HfSnS4 (hafnium tin sulfide) (#156) / HSE06 / computed direct band gap 2.642 eV
ordered Si0.5Ge2.5N4 (#6) / PBEsol / computed direct band gap 2.309 eV
rhombohedral WS2 / PBE+D3(BJ) / computed direct band gap 1.929 eV; vs expt.: smallest direct gap = 2.06 eV (3R, 77 K, A exciton transition energy, exciton binding not added)
Li-Bi compound Li3Bi (#194) / r2SCAN / computed direct band gap 1.398 eV
marcasite-type OsP2 (#58) / HSE06 / computed direct band gap 1.905 eV
chalcopyrite CuGaS2 (#122), +2.4% biaxial strain in the (100) plane, other dimensions held / PBEsol / computed direct band gap 0.489 eV; vs expt.: unstrained CuGaS2 (chalcopyrite, I-42d): band gap = 2.43 eV (direct)
GeSi2O6 (#5) / HSE06 / computed direct band gap 6.691 eV
BaPbSn2O6 (barium lead tin oxide) (#25) / RPBE / computed direct band gap 1.615 eV